Formula & Space group & Method & Result \\
\hline
LiCdI3 & P-3m1 & r2SCAN+rVV10 & energy above competing phases 60 meV/atom \\
NdRh6InB2 & Fm-3m & DFT (r2SCAN) & energy above competing phases 31 meV/atom; states at Fermi level 0.64 per eV per atom \\
CoTiAs2O6 & I-42d & r2SCAN+U & energy above competing phases 33 meV/atom \\
NaPtPb & P4/nmm & DFT (r2SCAN) & energy above competing phases 16 meV/atom; states at Fermi level 0.32 per eV per atom \\
ZnMn2GeN4 & I-42m & DFT (r2SCAN) & energy above competing phases 173 meV/atom; states at Fermi level 0.23 per eV per atom \\
PtTh2Cl2 & P-3m1 & r2SCAN+rVV10 & energy above competing phases 31 meV/atom; states at Fermi level 0.46 per eV per atom \\
lutetium(III) hydroxide (Lu(OH)3) & Cc & r2SCAN+D4 & energy above competing phases 18 meV/atom \\
Ge4P3H7 & R3 & DFT (r2SCAN) & energy above competing phases 75 meV/atom \\
Hf3Nb2Ga3B & P6_3/mcm & DFT (r2SCAN) & energy above competing phases 17 meV/atom; states at Fermi level 0.72 per eV per atom \\
La2MnFeO6 & P2_1/c & r2SCAN+U & energy above competing phases 21 meV/atom \\
Ru2FeGa & Fm-3m & DFT (r2SCAN) & energy above competing phases -39 meV/atom; states at Fermi level 0.65 per eV per atom \\
Hf5CoIn3 & I4mm & DFT (r2SCAN) & energy above competing phases 26 meV/atom; states at Fermi level 0.60 per eV per atom \\
K5Mo3Re8O31 & Amm2 & DFT (r2SCAN) & energy above competing phases 52 meV/atom \\
Gd2HfOs6 & R-3m & DFT (r2SCAN) & energy above competing phases 51 meV/atom; cohesive energy 7.30 eV/atom; states at Fermi level 0.76 per eV per atom \\
Cr4O5(OH)3 & Pm & r2SCAN+U & energy above competing phases 11 meV/atom; states at Fermi level 0.06 per eV per atom \\
KNi2P2 & Cmcm & r2SCAN+rVV10 & energy above competing phases -39 meV/atom; states at Fermi level 0.27 per eV per atom \\